First-principles data

ScAl7N8 in Cm, interstitial P, an ordered alloy, in the growth that favours it most, with chemical potentials relative to the elements of -0.12 eV for P / r2SCAN with HSE06 band edges (remark: a lower state may be missing; not converged with the cell's size; the host itself is unstable; the chemical potentials are unsure; not checked against measurements) / formation energy at the VBM for charge state -2: 15.13 eV
h-BN in P63/mmc, Ru on B's site, in the growth that favours it most, with chemical potentials relative to the elements of 0 eV for Ru and -1.77 eV for B / r2SCAN+rVV10 with HSE06 band edges (remark: not converged with the cell's size; the defect may not keep this charge in a larger cell; an unsure finite-size correction; not checked against measurements) / formation energy at the VBM for charge state +3: 4.76 eV
zinc blende AlAs, Ge_As defect, growth conditions chosen to minimise the dopant's formation energy, chemical potentials of 0 eV (Ge) and -1.25 eV (As) referenced to the elements / r2SCAN with HSE06 band edges (remark: not checked against measurements) / formation energy at the VBM for charge state +1: 0.90 eV / formation energy at the VBM for charge state -1: 1.62 eV / defect formation energy at mid-gap: 0.57 eV
YAG (Al5Y3O12) in Ia-3d, Zr_Al defect, substitutional 16a site bonded to 6 O, mean bond length at the site 1.92 Å, chemical-potential limit that minimises the formation energy, μ_Zr − μ_Zr(elemental) = -0.78 eV, μ_Al − μ_Al(elemental) = -0.53 eV / r2SCAN with HSE06 band edges (remark: not checked against measurements) / formation energy at the VBM for charge state +1: -3.99 eV / formation energy at the VBM for charge state -1: 7.77 eV / defect formation energy at mid-gap: -0.86 eV
wurtzite InN in P6_3mc, Cl_i defect, with Δμ_Cl = -1.95 eV relative to the elemental phase / r2SCAN with HSE06 band edges + a hydrogenic model with r2SCAN's band mass (remark: an unsure finite-size correction; a lower state may be missing; not checked against measurements) / formation energy at the VBM for charge state 0: 4.57 eV
3C-SiC in F-43m, Au_C defect, growth conditions chosen to minimise the dopant's formation energy, chemical potentials of -0.02 eV (Au) and -0.59 eV (C) referenced to the elements / r2SCAN with HSE06 band edges (remark: not converged with the cell's size; not checked against measurements) / formation energy at the VBM for charge state +2: 2.79 eV / formation energy at the VBM for charge state +1: 4.54 eV / formation energy at the VBM for charge state -1: 9.72 eV
wurtzite ZnO, N_i defect, under the most favourable growth conditions for the dopant, Δμ_N = -1.03 eV relative to the elemental phase / r2SCAN with HSE06 band edges (remark: a lower state may be missing; not checked against measurements) / formation energy at the VBM for charge state +1: 3.34 eV / formation energy at the VBM for charge state 0: 5.30 eV / formation energy at the VBM for charge state -1: 8.49 eV / defect formation energy at mid-gap: 4.61 eV
ferroelectric orthorhombic ZrO2, Mn_i defect, under the most favourable growth conditions for the dopant, Δμ_Mn = 0 eV relative to the elemental phase / r2SCAN with HSE06 band edges (remark: a lower state may be missing; not checked against measurements) / formation energy at the VBM for charge state +4: -8.08 eV / formation energy at the VBM for charge state +3: -5.98 eV / formation energy at the VBM for charge state +2: -3.37 eV / formation energy at the VBM for charge state +1: -0.02 eV / formation energy at the VBM for charge state 0: 4.04 eV / formation energy at the VBM for charge state -1: 8.25 eV
Si2CN4 in Aea2, B_N defect, on the 8b site with 1 C neighbours at a mean 1.21 Å, with chemical potentials relative to the elements of -2.75 eV for B and 0 eV for N / r2SCAN with HSE06 band edges (remark: the host itself is unstable; the chemical potentials are unsure; not converged with the cell's size; not checked against measurements) / formation energy at the VBM for charge state +2: 2.47 eV / formation energy at the VBM for charge state +1: 3.71 eV / formation energy at the VBM for charge state 0: 6.61 eV / formation energy at the VBM for charge state -1: 10.30 eV / formation energy at the VBM for charge state -2: 15.21 eV / defect formation energy at mid-gap: 6.59 eV
Al7GaN8 in Cm, Bi_Ga defect, ordered compound, μi set to the pure elements / HSE (remark: not checked against measurements) / formation energy at the VBM for charge state -2: 15.68 eV
cubic GaAs, Mo_i defect, under the most favourable growth conditions for the dopant, Δμ_Mo = -0.13 eV relative to the elemental phase / r2SCAN with HSE06 band edges (remark: a lower state may be missing; the defect may not keep this charge in a larger cell; not checked against measurements) / formation energy at the VBM for charge state -1: 6.12 eV
2H-MoS2 in P63/mmc, Li on Mo's site, in the growth that favours it most, with chemical potentials relative to the elements of -2.27 eV for Li and -2.97 eV for Mo / r2SCAN+rVV10 with HSE06 band edges (remark: a lower state may be missing; an unsure finite-size correction; not checked against measurements) / formation energy at the VBM for charge state -3: 6.56 eV
cassiterite (SnO2), F_i defect, under the most favourable growth conditions for the dopant, Δμ_F = -2.43 eV relative to the elemental phase / r2SCAN with HSE06 band edges (remark: a lower state may be missing; the guest may have taken a host atom's site; not checked against measurements) / formation energy at the VBM for charge state +1: 1.52 eV / defect formation energy at mid-gap: 2.94 eV
HfZrO4 in P21, interstitial P, an ordered alloy, in the growth that favours it most, with chemical potentials relative to the elements of 0 eV for P / r2SCAN with HSE06 band edges (remark: a lower state may be missing; an unsure finite-size correction; not checked against measurements) / formation energy at the VBM for charge state +5: -9.35 eV / formation energy at the VBM for charge state +4: -5.97 eV
sinoite (Si2ON2), In_Si defect, growth conditions chosen to minimise the dopant's formation energy, chemical potentials of 0 eV (In) and -1.69 eV (Si) referenced to the elements / r2SCAN with HSE06 band edges + a polaron self-interaction correction (remark: not converged with the cell's size; not checked against measurements) / formation energy at the VBM for charge state 0: 4.54 eV
GeSi3 in P-4m2, K_Si defect, ordered alloy, host site 2g (neighbors: 2 × Si, 2 × Ge, ⟨d⟩ = 2.38 Å), growth limit of lowest defect formation energy, μ − μ(element) = -0.58 eV for K and 0 eV for Si / r2SCAN with HSE06 band edges (remark: not converged with the cell's size; not checked against measurements) / formation energy at the VBM for charge state +1: 4.46 eV / formation energy at the VBM for charge state 0: 4.73 eV / formation energy at the VBM for charge state -1: 5.74 eV / formation energy at the VBM for charge state -2: 6.61 eV / defect formation energy at mid-gap: 4.73 eV
Al3YN4 in Cm, B_N defect, ordered alloy, 2a site coordinated by 2 Al and 2 Y at an average distance of 1.99 Å, chemical potentials set to those of the pure elements / HSE (remark: not checked against measurements) / formation energy at the VBM for charge state -1: 7.96 eV
monoclinic Ga2O3, Ca_Ga defect, Wyckoff 4i, first shell of 6 O, mean neighbour distance 2.00 Å, at the chemical-potential limit most favourable to the defect (Ca: -5.67 eV, Ga: -3.57 eV, zero = pure element) / r2SCAN with HSE06 band edges + a polaron self-interaction correction (remark: not checked against measurements) / formation energy at the VBM for charge state 0: 2.62 eV
hafnon (HfSiO4), La_Si defect, growth conditions chosen to minimise the dopant's formation energy, chemical potentials of -8.22 eV (La) and -7.1 eV (Si) referenced to the elements / r2SCAN with HSE06 band edges (remark: not converged with the cell's size; not checked against measurements) / formation energy at the VBM for charge state +2: 4.41 eV / formation energy at the VBM for charge state +1: 5.11 eV / formation energy at the VBM for charge state -1: 9.27 eV / defect formation energy at mid-gap: 5.65 eV
2H-WSe2, Ge_Se defect, growth conditions chosen to minimise the dopant's formation energy, chemical potentials of 0 eV (Ge) and -0.92 eV (Se) referenced to the elements / r2SCAN+rVV10 with HSE06 band edges (remark: not checked against measurements) / formation energy at the VBM for charge state 0: 2.24 eV / formation energy at the VBM for charge state -1: 2.72 eV / formation energy at the VBM for charge state -2: 3.84 eV / defect formation energy at mid-gap: 1.97 eV
rhombohedral Bi2Te3 in R-3m, Cr_Bi defect, growth conditions chosen to minimise the dopant's formation energy, chemical potentials of -0.48 eV (Cr) and -0.01 eV (Bi) referenced to the elements / r2SCAN+rVV10 with HSE06 band edges (remark: not checked against measurements) / formation energy at the VBM for charge state 0: 0.49 eV / formation energy at the VBM for charge state -1: 1.30 eV / defect formation energy at mid-gap: 0.49 eV
α-quartz SiO2 in P3_221, Cd_Si defect, growth conditions chosen to minimise the dopant's formation energy, chemical potentials of -1.67 eV (Cd) and -6.86 eV (Si) referenced to the elements / r2SCAN with HSE06 band edges + a polaron self-interaction correction (remark: not converged with the cell's size; not checked against measurements) / formation energy at the VBM for charge state -1: 7.49 eV / defect formation energy at mid-gap: 3.60 eV
zinc blende InP, Sn_P defect, growth conditions chosen to minimise the dopant's formation energy, chemical potentials of 0 eV (Sn) and -0.71 eV (P) referenced to the elements / r2SCAN+rVV10 with HSE06 band edges + a polaron self-interaction correction (remark: not checked against measurements) / formation energy at the VBM for charge state 0: 1.40 eV
GaInZnO4 in R3m, Hf_In defect, growth conditions chosen to minimise the dopant's formation energy, chemical potentials of -5.26 eV (Hf) and -0.02 eV (In) referenced to the elements / r2SCAN with HSE06 band edges (remark: not checked against measurements) / formation energy at the VBM for charge state +1: -2.33 eV / defect formation energy at mid-gap: -0.81 eV